First-principles data

HSE06-D3(BJ)//r²SCAN+rVV10 with a ωB97M-V cluster correction run on F-terminated Si(100)-(2×1) (one F per dimer atom), etch step (*Si)2CF2 + HF(g) → (*Si)CHF2 + *SiF (HF breaking the C-Si back bond; once the site has reacted with 1 F2; C in place of the reacting Si atom), simulation cell of 1.18 nm² (remark: not checked against measurements) finished: reactant adsorption energy (negative if bound) = -0.26 eV, energy of reaction (infinitely separated reactants to product) = -1.22 eV
HSE06-D3(BJ)//r²SCAN+rVV10 run on α-cristobalite SiO2(101) with 4.9 single silanols per nm², reaction O-SiHMe2* + H → O-SiHMe(CH2)* + H2 (hydrogen abstraction by a radical; following O-H* + SiH2Me2 → O-SiHMe2* + H2; the grafted Si is bonded to one O of the surface), 1.63 nm² cell (remark: not checked against measurements; no other adsorption site was searched) finished: reactant adsorption energy (negative if bound) = -0.04 eV